r2SCAN + transition-state theory run on interstitial H in amorphous In-Ga-Mg oxide (In:Ga:Mg = 1:1:1), 154-atom sample no. 1 (remark: a learned potential made the glass; the activation energy is too high, to judge by measurements on In-Ga-Zn oxides; corrected for the glass's own relaxation) finished: log10 of the defect diffusion coefficient in cm²/s at 100 °C, with the Fermi level at the CBM and trapping at charge -1 = -16.6, log10 of the defect diffusion coefficient in cm²/s at 200 °C, with the Fermi level at the CBM and trapping at charge -1 = -13.5, log10 of the defect diffusion coefficient in cm²/s at 300 °C, with the Fermi level at the CBM and trapping at charge -1 = -11.4, log10 of the defect diffusion coefficient in cm²/s at 400 °C, with the Fermi level at the CBM and trapping at charge -1 = -10.0